First-principles data

zinc monoxide (P6_3mc), Zn-site Ca at the (11-20) prism-plane stacking fault, displacement vector 1/2[1-101], charge state 0 by r2SCAN -> Bader charge of Ca (on the site nearest the fault plane) 1.55 e, distance from Ca to its nearest atom (on the site nearest the fault plane) 2.182 Å, Bader charge of Ca (far from the fault) 1.54 e, distance from Ca to its nearest atom (far from the fault) 2.186 Å, relaxation volume (far from the fault) 8.8 Å³
single Ca atom on freestanding pristine monolayer 1H-TaS2, relaxed adsorption geometry by rev-vdW-DF2 -> Bader charge of Ca 1.46 e, Hirshfeld moment of Ca 0.00 μB, net spin moment 0 μB, shortest Ca-S distance 2.57 Å
single Ca atom on free-standing graphene with a four-atom hole made by removing one C and the three atoms bonded to it, whose 6 rim atoms each carry one H, relaxed adsorption geometry by r²SCAN+rVV10 -> Bader charge of Ca 1.52 e, Hirshfeld moment of Ca 0.00 μB, net spin moment 0 μB, shortest Ca-C distance 2.48 Å
elemental ruthenium (P6_3/mmc), Ca substituting for Ru at the (10-11) coherent twin boundary by r2SCAN -> Bader charge of Ca (on the tighter site in the fault plane) 1.10 e, distance from Ca to its nearest atom (on the tighter site in the fault plane) 2.637 Å, Bader charge of Ca (far from the fault) 1.14 e, distance from Ca to its nearest atom (far from the fault) 2.738 Å, relaxation volume (far from the fault) 8.1 Å³
copper (Fm-3m), (111) cleavage through a layer of substitutional Ca on Cu sites, 1 Ca per 4 primitive in-plane unit cells (planar density 4.52 × 10¹⁴ cm⁻²), electrically neutral cell, fracture plane between layers 2.06 Å apart, Ca inside the crystal before fracture by r2SCAN -> Bader charge of Ca 1.15 e, shortest Ca-Cu distance 2.527 Å, expansion normal to the sheet 0.36 Å
one Ca atom on free-standing monolayer 1H-MoS2 with two neighbouring empty S columns, where it lands by r²SCAN+rVV10 -> Bader charge of Ca 1.51 e, Hirshfeld moment of Ca 0.00 μB, net spin moment 0 μB, shortest Ca-S distance 2.69 Å, shortest Ca-Mo distance 3.09 Å
fluorite calcium difluoride, hydrogen-vacancy pair (H_i–V_F), q = 0 by r2SCAN (remark: the H fills the vacancy) -> Bader charge of Ca (mean over 4 atoms 2.4 Å from the defect's centre) 1.67 e, Bader charge of F (mean over 6 atoms 2.7 Å from the defect's centre) -0.85 e, Bader charge of F (mean over 5 atoms 3.8 Å from the defect's centre) -0.85 e
one Ca atom on free-standing monolayer GaSe with one Se vacancy in the upper face, where it lands from below by r²SCAN+rVV10 -> Bader charge of Ca 1.48 e, Hirshfeld moment of Ca 0.00 μB, net spin moment 0 μB, shortest Ca-Se distance 2.70 Å